| Crystal | Space group | Case | Method | Remark | Result |
|---|---|---|---|---|---|
| orthorhombic SrCaAuAl | Amm2, orthorhombic | (010)-oriented surface, 8.7 Å slab | GAM | - | calculated bandgap energy 0.00 eV |
| monoclinic Al3GaSe3S2 | Cm, monoclinic | - | MACE-MPA-0 (machine-learned potential) | doubtful: the cell and its end members may not have kept one structure | excess enthalpy over a mechanical mixture of C2/m Al4Se3S2 and C2/m Ga4Se3S2 -19.57 meV per atom |
| tetragonal Ga2Se3 | I41md, tetragonal | neutral Se vacancy defect (3-fold site), 40-atom host supercell, Ga-rich regime | SevenNet-l3i5 (machine-learned potential) | - | E_form 0.83 eV |
| monoclinic TaTe2 | C2/m, monoclinic | La dopant on a Ta site (site 2 of 2), 5.56% La substitution | r2SCAN+D3(BJ)-ATM+SOC | doubtful: the cells may differ in a second way, such as a distortion that only some of them made, so their differences needn't come from the stated change | density of states within about 0.4 eV of the Fermi energy 0.409 states/eV per atom |